Calculated properties

Task: estimate the r²SCAN result for LaAgPb in P63mc.
Answer: C33 83.07 GPa, C44 41.38 GPa, ν_VRH 0.266, polycrystalline longitudinal sound velocity 3.458 km/s, polycrystalline shear wave velocity 1.953 km/s and θD^el 214.0 K

Q: What does GGA-PBEsol give for Cu2VZrGe4 in P4mm?
A: The C33 is 208.4 GPa, the C44 is 96.72 GPa, the ν_VRH is 0.244, the polycrystalline longitudinal sound velocity is 5.679 km/s, the polycrystalline shear wave velocity is 3.305 km/s and the θD^el is 443.7 K.

Task: estimate the LDA result for Sn2SBr2 in R-3m.
Answer: C33 46.40 GPa, C44 19.68 GPa and ν_VRH 0.299

Task: estimate the r²SCAN result for Au2TaNb2 in I4/mmm.
Answer: C33 286.4 GPa, C44 70.92 GPa, ν_VRH 0.344, polycrystalline longitudinal sound velocity 4.451 km/s, polycrystalline shear wave velocity 2.172 km/s and θD^el 278.9 K

Task: estimate the GGA-PBEsol result for Sr2GaNbO6 in I4/m.
Answer: C33 290.8 GPa, C44 32.18 GPa, ν_VRH 0.347, polycrystalline longitudinal sound velocity 6.492 km/s, polycrystalline shear wave velocity 3.143 km/s and θD^el 457.1 K

Task: estimate the GGA-PBEsol result for CdMgO2 in P4/mmm.
Answer: C33 241.0 GPa, C44 72.58 GPa, ν_VRH 0.297, polycrystalline longitudinal sound velocity 6.365 km/s, polycrystalline shear wave velocity 3.417 km/s and θD^el 502.0 K

Q: What does GGA-PBEsol give for CoIrSr2Si2 in P-4m2?
A: The C33 is 29.19 GPa, the C44 is 25.15 GPa, the ν_VRH is 0.180, the polycrystalline longitudinal sound velocity is 3.780 km/s, the polycrystalline shear wave velocity is 2.362 km/s and the θD^el is 273.4 K.

Task: estimate the r²SCAN result for MgGeAs2 in P-4m2.
Answer: C33 103.7 GPa, C44 32.49 GPa, ν_VRH 0.304, polycrystalline longitudinal sound velocity 4.795 km/s, polycrystalline shear wave velocity 2.546 km/s and θD^el 291.3 K

Q: What does r²SCAN give for CdMgS2 in P-4m2 (on the lattice of MgCdSe2)?
A: The C33 is 48.58 GPa, the C44 is 27.37 GPa, the ν_VRH is 0.234, the polycrystalline longitudinal sound velocity is 4.421 km/s, the polycrystalline shear wave velocity is 2.607 km/s and the θD^el is 284.8 K.

Q: What does optB88-vdW give for CdSe in P63/mmc?
A: The C33 is 109.1 GPa, the C44 is 8.18 GPa, the ν_VRH is 0.399, the polycrystalline longitudinal sound velocity is 3.491 km/s, the polycrystalline shear wave velocity is 1.430 km/s and the θD^el is 166.7 K.
Measurements on CdSe (P63mc) find a Poisson's ratio of 0.37, a longitudinal speed of sound of 3.86 km/s (300 K), a transverse speed of sound of 1.59 km/s and a Debye temperature of 181 K.

Q: What does GGA-PBEsol give for CaSbO3 in R-3?
A: The C33 is 162.8 GPa, the C44 is 56.43 GPa, the median optical excitation energy is 5.692 eV, the ν_VRH is 0.305, the polycrystalline longitudinal sound velocity is 6.349 km/s and the polycrystalline shear wave velocity is 3.362 km/s.

Q: What does HSE give for Cd2Os2LaC in P4/mmm?
A: The C33 is 194.4 GPa, the C44 is 80.75 GPa, the ν_VRH is 0.276, the polycrystalline longitudinal sound velocity is 4.805 km/s, the polycrystalline shear wave velocity is 2.675 km/s and the θD^el is 339.0 K.